Na3Ga3Te2O12 [R-3c]; HSE; calculated smallest direct band-gap energy Eg,dir: 3.90 eV
Rb2TeCl2F4 [P-1]; HSE; calculated smallest direct band-gap energy Eg,dir: 5.24 eV; calculated band gap with SOC: 5.07 eV